First-principles data

At the DFT (r2SCAN) level, the F_O–V_Ga center in beta-gallium oxide (C2/m, #12) (Ga site with 4 O neighbours at a mean 1.84 Å and O site with 3 Ga neighbours at a mean 1.91 Å, magnetic moment 3 μ_B at q = +1 and 2 μ_B at q = 0, metastable configuration at q = 0) (remark: the spin is unsure) shows a mass-weighted displacement ΔQ between the charge states (+1/0) of 2.21 amu^½ Å and a largest displacement of an atom between the charge states (+1/0) of 0.13 Å.

At the DFT (r2SCAN) level, the V_N–H_i center in β-silicon nitride (N site with 3 Si ligands, mean bond length 1.74 Å, net spin moment 0 μB when the charge is -2 and 1 μB when it is -3) shows a mass-weighted displacement ΔQ between the charge states (-2/-3) of 1.84 amu^½ Å and a largest displacement of an atom between the charge states (-2/-3) of 0.17 Å.

According to DD-r²SCAN, Hf_Al in wurtzite aluminum nitride (P63mc, #186) (net magnetization 0 μB (q = +1), 1 μB (q = 0)) has a mass-weighted displacement ΔQ between the charge states (+1/0) of 2.20 amu^½ Å and a largest displacement of an atom between the charge states (+1/0) of 0.13 Å.

According to DFT (r2SCAN), the Bi_Si–F_i center in c-silicon (net magnetization 0 μB (q = +2), 1 μB (q = +1)) (remark: one charge is never the lowest (negative U); the pair isn't bound at some charges) has a mass-weighted displacement ΔQ between the charge states (+2/+1) of 1.81 amu^½ Å and a largest displacement of an atom between the charge states (+2/+1) of 0.29 Å.

At the DD-r²SCAN level, Cu_Hf in zircon-type hafnium silicate (net magnetization 3 μB (q = 0), 2 μB (q = -1)) (remark: the same atoms are lower as another defect; the spin is unsure) shows a mass-weighted displacement ΔQ between the charge states (0/-1) of 2.71 amu^½ Å and a largest displacement of an atom between the charge states (0/-1) of 0.15 Å.

At the HISS level, Rh_Mg in rock-salt magnesium oxide (net magnetization 1 μB (q = 0), 2 μB (q = -1)) shows a mass-weighted displacement ΔQ between the charge states (0/-1) of 1.60 amu^½ Å and a largest displacement of an atom between the charge states (0/-1) of 0.16 Å.

According to hybrid DFT (HSE06), Cr_Ti in rutile titanium dioxide (net magnetization 1 μB (q = +1), 2 μB (q = 0)) (remark: depends on the cell's size) has a mass-weighted displacement ΔQ between the charge states (+1/0) of 3.55 amu^½ Å and a largest displacement of an atom between the charge states (+1/0) of 0.13 Å.

According to hybrid DFT (HSE06), C_B in h-boron nitride (P63/mmc, #194) (net magnetization 1 μB (q = 0), 0 μB (q = -1)) has a mass-weighted displacement ΔQ between the charge states (0/-1) of 1.74 amu^½ Å and a largest displacement of an atom between the charge states (0/-1) of 0.36 Å.

At the hybrid DFT (HSE06) level, V_Si near the Si4O5N2/Si(001) interface (Δz = 0.6 Å into Si from interface 2, bonded to 2 O, 2 Si) (remark: one site in one model; a nearby site is lower; a lower state of another sort isn't counted; the defect moves or rebonds away from this site; includes a wider rearrangement of the stack; its rebonding leaves an atom further out short of a bond; this method missed its lab check; includes rebonding) shows a mass-weighted displacement ΔQ between the charge states (0/-2) of 19.8 amu^½ Å.

According to hybrid DFT (HSE06), the Ga_Zn–Zn_Ga center in IGZO (P2/m, #10) (cation-ordered cell, M = 1 μB at charge +1, M = 0 μB at charge 0, metastable structure in charge state 0) has a mass-weighted displacement ΔQ between the charge states (+1/0) of 2.67 amu^½ Å and a largest displacement of an atom between the charge states (+1/0) of 0.15 Å.

At the DFT (r2SCAN) level, Al_C in 4H-silicon carbide (C(k) site, total magnetization 1 μ_B (q = +4) and 2 μ_B (q = +3)) (remark: it has rearranged away from the named sites; the spin is unsure; one charge would lose its carrier to a band) shows a mass-weighted displacement ΔQ between the charge states (+4/+3) of 6.95 amu^½ Å and a largest displacement of an atom between the charge states (+4/+3) of 1.25 Å.

According to hybrid DFT (HSE06), the Fe_Ga–H_i center in wurtzite gallium nitride (P63mc, #186) (M_tot = 5 μ_B at q = +1, M_tot = 4 μ_B at q = 0, metastable state at q = +1) has a mass-weighted displacement ΔQ between the charge states (+1/0) of 4.29 amu^½ Å and a largest displacement of an atom between the charge states (+1/0) of 1.04 Å.

At the HISS level, the F_O–Mg_Si center in α-quartz silica (P3221, #154) (net magnetization 1 μB (q = 0), 0 μB (q = -1)) shows a mass-weighted displacement ΔQ between the charge states (0/-1) of 2.48 amu^½ Å and a largest displacement of an atom between the charge states (0/-1) of 0.22 Å.

According to DFT (r2SCAN), the V_O–H_i center in monoclinic hafnium oxide (3-fold Hf-coordinated O site, mean distance 2.08 Å, total magnetic moment 1 μB for q = +2 and 0 μB for q = +1, metastable configuration for q = +1) (remark: one charge is never the lowest (negative U); the pair isn't bound at some charges) has a mass-weighted displacement ΔQ between the charge states (+2/+1) of 3.28 amu^½ Å and a largest displacement of an atom between the charge states (+2/+1) of 0.16 Å.

According to hybrid DFT (HSE06), O_i in rutile tin dioxide (P42/mnm, #136) (net magnetization 1 μB (q = +1), 0 μB (q = 0)) has a mass-weighted displacement ΔQ between the charge states (+1/0) of 4.19 amu^½ Å and a largest displacement of an atom between the charge states (+1/0) of 0.28 Å.

According to hybrid DFT (HSE06), interstitial O near the interface of amorphous HfO2 on amorphous In3GaZn2O8 (0.8 Å into the amorphous HfO2 from interface 2, bonded to 3 Hf + 1 Zn at charge 0, bonded to 3 Hf + 1 Zn at charge -2) (remark: one site in one model; a metastable level; this method missed its lab check; includes rebonding) has a mass-weighted displacement ΔQ between the charge states (0/-1) of 13.3 amu^½ Å.

According to DFT (r2SCAN), O_i in monoclinic zirconia (P21/c, #14) (net magnetization 0 μB (q = +2), 1 μB (q = +1)) (remark: one charge is never the lowest (negative U)) has a mass-weighted displacement ΔQ between the charge states (+2/+1) of 4.01 amu^½ Å and a largest displacement of an atom between the charge states (+2/+1) of 0.52 Å.

At the hybrid DFT (HSE06) level, V_Si in zircon-type ZrSiO4 (M_tot = 0 μ_B at q = -2, M_tot = 1 μ_B at q = -3, metastable state at q = -2) (remark: one charge is never the lowest (negative U)) shows a mass-weighted displacement ΔQ between the charge states (-2/-3) of 6.44 amu^½ Å and a largest displacement of an atom between the charge states (-2/-3) of 1.20 Å.

At the DD-r²SCAN level, Cu_Y in cubic yttrium oxide (Ia-3, #206) (6-fold O-coordinated Y site, mean distance 2.28 Å, total magnetic moment 2 μB for q = 0 and 1 μB for q = -1, metastable configuration for q = 0) shows a mass-weighted displacement ΔQ between the charge states (0/-1) of 2.78 amu^½ Å and a largest displacement of an atom between the charge states (0/-1) of 0.16 Å.

According to hybrid DFT (HSE06), an interface-adjacent H interstitial in the HfO2/GaN(0001) heterostructure (1.1 Å into the amorphous HfO2 from interface 1, the Ga face, (0001), of GaN against HfO2, bonded to 1 O at charge +1, bonded to 1 Ga + 1 Hf at charge -1) (remark: one site in one model; one charge is only metastable; the glass itself may hold the carrier; its depth differs with its charge; this method missed its lab check; includes rebonding) has a mass-weighted displacement ΔQ between the charge states (+1/-1) of 22.9 amu^½ Å.

According to DFT (r2SCAN), Te_O in wurtzite zinc oxide (net magnetization 1 μB (q = +1), 0 μB (q = 0)) has a mass-weighted displacement ΔQ between the charge states (+1/0) of 2.32 amu^½ Å and a largest displacement of an atom between the charge states (+1/0) of 0.16 Å.

At the hybrid DFT (HSE06) level, Sr_Hf in ordered Hf0.5Zr0.5O2 (Pc, #7) (net magnetization 2 μB (q = +2), 1 μB (q = +1)) (remark: the same atoms are lower as another defect) shows a mass-weighted displacement ΔQ between the charge states (+2/+1) of 3.46 amu^½ Å and a largest displacement of an atom between the charge states (+2/+1) of 0.33 Å.

At the hybrid DFT (HSE06) level, Mg_Ti in tetragonal strontium titanate (net magnetization 1 μB (q = -1), 0 μB (q = -2)) (remark: one charge is never the lowest (negative U); depends on the cell's size; may include a distortion of the host itself) shows a mass-weighted displacement ΔQ between the charge states (-1/-2) of 2.71 amu^½ Å and a largest displacement of an atom between the charge states (-1/-2) of 0.21 Å.

According to hybrid DFT (HSE06), interstitial H near the a-Al2O3/a-SiO2 interface (3.6 Å deep in the amorphous SiO2 measured from interface #1, number of bonds: 1 to O for charge +1 e, 1 to Si for charge -1 e) (remark: one site in one model; a metastable level; its depth differs with its charge; this method missed its lab check; includes rebonding) has a mass-weighted displacement ΔQ between the charge states (+1/0) of 3.7 amu^½ Å.

At the hybrid DFT (HSE06) level, Na_Al in alpha-alumina (R-3c, #167) (net magnetization 2 μB (q = 0), 1 μB (q = -1)) shows a mass-weighted displacement ΔQ between the charge states (0/-1) of 1.51 amu^½ Å and a largest displacement of an atom between the charge states (0/-1) of 0.13 Å.

At the HSE06+D3(BJ) level, an interstitial H defect in the near-interface region of an amorphous Al2O3/monolayer WSe2 stack (site 0.4 Å deep in the WSe2 monolayer from interface 2, bound to 1 O (charge +1) or to 2 Al (charge -1)) (remark: one site in one model; its depth differs with its charge; this method missed its lab check; includes rebonding) shows a mass-weighted displacement ΔQ between the charge states (+1/-1) of 8.9 amu^½ Å.

At the DD-r²SCAN level, Ta_Ga in cubic gallium phosphide (net magnetization 2 μB (q = 0), 1 μB (q = -1)) (remark: the spin is unsure) shows a mass-weighted displacement ΔQ between the charge states (0/-1) of 0.95 amu^½ Å and a largest displacement of an atom between the charge states (0/-1) of 0.05 Å.

At the hybrid DFT (HSE06) level, Tc_In in bixbyite indium oxide (Ia-3, #206) (6-fold O-coordinated In site, mean distance 2.19 Å, total magnetic moment 2 μB for q = +2 and 3 μB for q = +1, metastable configuration for q = +1) shows a mass-weighted displacement ΔQ between the charge states (+2/+1) of 2.31 amu^½ Å and a largest displacement of an atom between the charge states (+2/+1) of 0.18 Å.

At the HISS level, Bi on Al's site in rhombohedral LaAlO3 (R-3c) (net spin 0 μB at charge +2 and 1 μB at charge +1) (remark: one charge is never the lowest (negative U)) shows a mass-weighted displacement ΔQ between the charge states (+2/+1) of 1.53 amu^½ Å and a largest displacement of an atom between the charge states (+2/+1) of 0.10 Å.

At the hybrid DFT (HSE06) level, an interstitial H atom near the interface of an Al2O3 layer on Si(001) (0.0 Å into the amorphous Al2O3 from interface 2, the lower (001) face of Si against Al2O3, bonded to 1 Si at charge +1, bonded to 1 Si at charge -1) (remark: one site in one model; this method missed its lab check; includes rebonding) shows a mass-weighted displacement ΔQ between the charge states (+1/-1) of 11.0 amu^½ Å.

According to hybrid DFT (HSE06), V_Ge in tetragonal germanium dioxide (net magnetization 2 μB (q = 0), 1 μB (q = -1)) (remark: the same atoms are lower as another defect) has a mass-weighted displacement ΔQ between the charge states (0/-1) of 2.24 amu^½ Å and a largest displacement of an atom between the charge states (0/-1) of 0.16 Å.

According to hybrid DFT (HSE06), Cr on La's site in hexagonal La2O3 (P-3m1) (net spin 5 μB at charge -2 and 4 μB at charge -3) (remark: one charge is never the lowest (negative U); the spin is unsure; it has rearranged away from the named sites) has a mass-weighted displacement ΔQ between the charge states (-2/-3) of 6.62 amu^½ Å and a largest displacement of an atom between the charge states (-2/-3) of 0.54 Å.